- Pb3AtBr5 in C2/m: r²SCAN+rVV10 formation energy per atom -0.90 eV/atom
- RbYbP4O12 in P21/c: DFT (r2SCAN) formation energy per atom -2.59 eV/atom
- Tl3MgIn3Br8 in R-3m: r²SCAN+rVV10 formation energy per atom -0.95 eV/atom
- YCu4ZnGa2 in R-3m: DFT (r2SCAN) formation energy per atom -0.24 eV/atom
- RbNaNbCl6 in P-31c: r²SCAN+rVV10 formation energy per atom -1.87 eV/atom
- Tl3DyBi2S6 in C2/m: r²SCAN+rVV10 formation energy per atom -0.92 eV/atom
- Ti2Rh6B in Fm-3m: DFT (r2SCAN) formation energy per atom -0.73 eV/atom
- Ag3IrBr7 in Cm: r²SCAN+rVV10 formation energy per atom -0.34 eV/atom
- Ba7Al4Si9 in Fmm2: DFT (r2SCAN) formation energy per atom -0.47 eV/atom
- NaMn2GaSe4 in Pmn21: r²SCAN+rVV10 formation energy per atom -0.93 eV/atom
- V3Mo3Fe in P21/m: DFT (r2SCAN) formation energy per atom -0.03 eV/atom
- RbRhVCl6 in P312: r²SCAN+U+rVV10 formation energy per atom -1.41 eV/atom
- Sc2Co2Si2C in C2/m: DFT (r2SCAN) formation energy per atom -0.66 eV/atom
- CuAlGeS4 in I-4: DFT (r2SCAN) formation energy per atom -0.72 eV/atom
- RuGe in Pnma: DFT (r2SCAN) formation energy per atom -0.22 eV/atom
- Cs2KGeBr5 in Cmc21: r²SCAN+rVV10 formation energy per atom -1.54 eV/atom